thermal ALD of Ru on Ru(0001) from Ru(tmm)(CO)3, then CH3OH, doses: 10 Pa for 2 s then 100 Pa for 10 s, with 5 s purges, tmm: trimethylenemethane; a mean-field microkinetic model on rev-vdW-DF2 (worse than guessing on published processes) (remark: this model missed its lab check; the model has no sink for the precursor's carbon, so any that stays limits growth; no growth of Ru, with solid C favoured; that may be false, as this functional puts deposition too far uphill); net Ru growth per cycle (100 °C): 0.00 atoms/nm²; net Ru growth per cycle (200 °C): 0.00 atoms/nm²